compound & symmetry & functional & Debye temperature Θ$_{D}$ from the average sound velocity [K] & measured \\
\hline
Zn$_{2}$SiO$_{4}$ & I-42m, no. 121 & PBEsol & 413.6 & Zn2SiO4 (willemite, R-3): Debye temperature 815 K (298 K, calorimetric, effective value from room-temperature heat capacity) \\
Na$_{2}$BaSiS$_{4}$ & I-42m, no. 121 & PBEsol & 215.5 & - \\
rubidium lithium cadmium selenide RbLiCdSe$_{2}$ & I-4m2, no. 119 & PBEsol & 188.8 & - \\
W-Ir-Rh compound W$_{2}$IrRh & I4/mmm, no. 139 & PBEsol & 431.2 & - \\